Simulation summary

* BaHfRuO₆ [P312, #149]: r²SCAN bulk modulus K 88 GPa
* Sr₂MgCu₂ [Immm, #71]: r²SCAN bulk modulus K 33 GPa
* HfFeGa [Amm2, #38]: r²SCAN bulk modulus K 139 GPa
* Ta₆CoSn₂ [P-62m, #189]: r²SCAN bulk modulus K 188 GPa